First-principles data

Task: estimate the ωB97M-V/C-PCM//B3LYP-D4 result for aqueous-phase scission of the indium–arsenic bond in InCl2(H2O)-AsH2 (a molecular model for InAs) by HBr (route starting with metal binding of the new group, in 1 M pre-associated etchant with 3 extra explicit solvent waters) (remark: this method missed its lab check; the metal has fewer neighbors than in many solids, so may react far more easily than its film; the metal may hold too few waters; ωB97M-V's barriers on metals are below measured ones).
Answer: activation free energy at 25 °C (largest rise from the reactants or any earlier minimum) 56.0 kJ/mol and log10 k (Eyring, per bond, k in s⁻¹, 25 °C, 1 M preassociated etchant) 3.0

Q: What does PBE0-D3(BJ)/SMD//B3LYP-D4 give for Si–N bond cleavage by F⁻ in the silicon nitride cluster model Si(NH2)2(OH)-N(SiH3)2 in aqueous solution (3 additional explicit H₂O, etchant at 1 mol L⁻¹, associative reaction path) (remark: this method missed its lab check; ωB97M-V's Si-N barriers are far below those from measured etch rates)?
A: The activation free energy at 25 °C (largest rise from the reactants or any earlier minimum) is 84.8 kJ/mol and the log10 of the Eyring rate constant per bond (s⁻¹) at 25 °C and 1 M etchant is -2.1.